1. ordered Hg0.5Cd0.5S in I-42d, temp. 300 K: r2SCAN+rVV10 lattice thermal conductivity κL 0.67 W/m·K, lattice thermal conductivity κl in the absence of isotopic disorder 0.67 W/m·K, polycrystalline lattice thermal conductivity (100 nm grain size) 0.60 W/m·K, thermal diffusivity α (lattice only) 0.44 mm²/s, isochoric heat capacity per unit volume 1.53 MJ/(m³ K), heat-capacity-weighted anharmonic phonon linewidth as a percentage of frequency 5.6
2. BaRhAsO6 in P312, at 600 K: DFT-r2SCAN lattice thermal conductivity κL 3.4 W/m·K, lattice thermal conductivity κl in the absence of isotopic disorder 3.4 W/m·K, polycrystalline lattice thermal conductivity (100 nm grain size) 2.9 W/m·K, thermal diffusivity α (lattice only) 1.3 mm²/s, isochoric heat capacity per unit volume 2.67 MJ/(m³ K), heat-capacity-weighted anharmonic phonon linewidth as a percentage of frequency 3.4
3. SrSnS3 in Cmcm, at 600 K: DFT-r2SCAN κL along a 2.5 W/m·K, κ_lat (b axis) 1.3 W/m·K, c-axis phonon thermal conductivity kph 1.9 W/m·K
4. Be2PN3 in Cmc21, temp. 300 K: DFT-r2SCAN κL along a 96 W/m·K, κ_lat (b axis) 110 W/m·K, c-axis phonon thermal conductivity kph 140 W/m·K
5. Zn2Cr3O8 in P63mc, temp. 600 K: r2SCAN+U κL along a 4.6 W/m·K, κ_lat (b axis) 4.6 W/m·K, c-axis phonon thermal conductivity kph 2.7 W/m·K
6. MgFeCrO4 in P4122, at 300 K: r2SCAN+U κL along a 34 W/m·K, κ_lat (b axis) 34 W/m·K, c-axis phonon thermal conductivity kph 35 W/m·K
7. Mn5Ge2 in Ibam, temp. 600 K: DFT-r2SCAN (remark: metallic, and in good metals electrons carry most of the heat; the lattice part leaves out scattering by electrons, so may be too high) lattice thermal conductivity κL 2.1 W/m·K, lattice thermal conductivity κl in the absence of isotopic disorder 2.1 W/m·K, polycrystalline lattice thermal conductivity (100 nm grain size) 1.9 W/m·K, thermal diffusivity α (lattice only) 0.73 mm²/s, isochoric heat capacity per unit volume 2.80 MJ/(m³ K), heat-capacity-weighted anharmonic phonon linewidth as a percentage of frequency 3.9
8. Sr3ZnNiO6 in R-3c, temp. 600 K: r2SCAN+U lattice thermal conductivity κL 2.4 W/m·K, lattice thermal conductivity κl in the absence of isotopic disorder 2.4 W/m·K, polycrystalline lattice thermal conductivity (100 nm grain size) 2.1 W/m·K, thermal diffusivity α (lattice only) 0.80 mm²/s, isochoric heat capacity per unit volume 3.06 MJ/(m³ K), heat-capacity-weighted anharmonic phonon linewidth as a percentage of frequency 5.4